Computed values

We ran HSE06 on a defect pair of Sc replacing Mg and F replacing O in MgO (charge 0, spin 1, about Cs symmetry, nucleus: Mg with 5 O at 2.03 to 2.14 Å, 2.93 Å from the atom with the most spin, mean of 2 alike) (remark: the ground state is unsure) and found that its magnesium-25 quadrupole coupling constant eQV_zz/h is -3.18 MHz, its asymmetry parameter η is 0.46, its spin density integrated over the atom's Voronoi cell is 0.182 electrons, its s-projected spin magnetization within the atom's PAW sphere is 0.028 electrons, its p-orbital spin population in the atom's PAW sphere is 0.018 electrons and its d-orbital spin population in the atom's PAW sphere is 0.006 electrons.